Computed values

compound & method & remark & result \\
\hline
dissociation of adsorbed CH$_{3}$CNCH$_{3}$ into CH$_{3}$NCCH$_{2}$* and H* on Al-terminated Ni$_{2}$Al$_{3}$(10-11) & rev-vdW-DF2 & this method missed its lab check & forward barrier E$_{a}$,fwd, referenced to the adsorbed reactant 1.15 eV \\
CHC(O)CHC(CH)O* + O* → CHC(O)CC(CH)O* + OH* on Ir(100) & harmonic transition-state theory on optB88-vdW//rev-vdW-DF2 & the same calculation in rev-vdW-DF2 missed its lab check on barriers & log10 of the forward rate constant in site⁻¹ s⁻¹ at 200 °C and unit coverages -3.1; log10 of the forward rate constant in site⁻¹ s⁻¹ at 300 °C and unit coverages -0.2; log10 of the forward rate constant in site⁻¹ s⁻¹ at 400 °C and unit coverages 1.7; log10 k$_{b}$ (s⁻¹ per site, unit coverages) at 300 °C -5.5 \\